Calculated properties

r²SCAN+rVV10 run on Ba3Al2P4 in Pnma finished: atomic volume = 27 A^3/atom